La4Ti3O12 [R-3, no. 148] / r²SCAN / self-trapped electron level depth 1.24 eV / self-trapping energy E_ST for electrons 0.50 eV